{"formula": "a-InGaZnO4 (cooling rate 270 K/ps)", "case": "O atom (bonded to 2 In, 1 Ga and 1 Zn; 3.15 Å from the defect) at an O vacancy holding two H (charge +2; as one H on metal and a hydroxyl; the missing O was bonded to 2 In and 1 Ga; nearest metals Ga at 1.8 Å, In at 2.4 Å, Zn at 2.9 Å, In at 3.0 Å and In at 3.7 Å)", "xc": "DFT-r2SCAN", "remark": "such values missed their lab check; a learned potential made the glass; the sign means little, as η is near 1", "nuclear quadrupole coupling constant C_Q of ¹⁷O [MHz]": -2.07, "EFG asymmetry parameter η": 0.92}